Computed values

Crystal & Space group & Case & Theory & Remark & Result \\
\hline
Zn$_{2}$Au$_{3}$Cu$_{3}$Ba$_{8}$ & P1 & - & SG4 & doubtful: it includes the strain energy of another functional's geometry & configurational energy relative to the ordered Fmm2 structure containing 100% unlike pairs 4.399 meV atom⁻¹ \\
GdBi2O4Cl & P4/mmm & -3% biaxial strain in the (001) plane & PBE0 & - & maximum local spin moment 6.890 μ_B; energy relative to the unstrained structure 25.00 meV atom⁻¹; average in-plane stress (tensile positive) -8.115 GPa \\
MnCoNi6 & Pmm2 & - & SevenNet-l3i5 (machine-learned potential) & - & cell volume per atom 11 Å³/atom \\
Pt$_{7}$Mn$_{3}$ & C2/m & [010] axis strained uniaxially by -1% & DFT-r2SCAN & - & mean density of states in a window of roughly ±0.2 eV centred on E$_{F}$ 0.711 states/eV per atom; DOS spin polarization near E$_{F}$ 13.71 %; maximum local spin moment 4.086 μ_B; energy relative to the unstrained structure 0.765 meV atom⁻¹; uniaxial stress σ (positive in tension) -1.465 GPa \\